Calculated properties

When Na$_{3}$YIn$_{2}$O$_{6}$ (C2/m) is calculated with r2SCAN + spin-orbit coupling, the valence spin splitting is 0.00 meV, the valence spin splitting coefficient α is 0.00 eV Å, the conduction spin splitting is 0.00 meV and the conduction spin splitting coefficient α is 0.00 eV Å.